Calculated properties

Task: estimate the r²SCAN + T-matrix and Boltzmann transport result for the Y_Zn defect in rhombohedral ZnInGaO4 (R3m, No. 160) (single-mode RTA at T = 300 K, ordered approximant, net defect charge +1 e, 1×10²⁶ defects/m³, e-ph scattering omitted) (remark: this method missed its lab check on dopants that give free carriers; the defect's scattering is probably a little low; the real, disordered material conducts heat much less well).
Answer: mean free path below which phonons carry 50% of the heat 180 nm